Simulation summary

crystal  space group  case  method  remark  result
wurtzite ZnS  P6_3mc  Ag_Zn, substitution level 1/18  DFT (PBEsol)  doubtful  net spin magnetic moment per cell 0.250 μ_B; maximum local spin moment 0.044 μ_B
YCd7Se8  P4/mmm  pair in the far arrangement  DFT (PBEsol)  -  D(E) averaged from about 0.4 eV below to about 0.4 eV above EF 0.122 states/eV per atom